Simulation summary

* H interstitial in low-density amorphous InGaZnO<sub>4</sub> (4.75 g/cm³), model 2 (168 atoms/cell): r2SCAN + transition-state theory (remark: a learned potential made the glass; the activation energy is too high, to judge by measurements) lg(D<sub>0</sub> / cm² s⁻¹), charge state +1, Arrhenius fit over 100–400 °C -1.7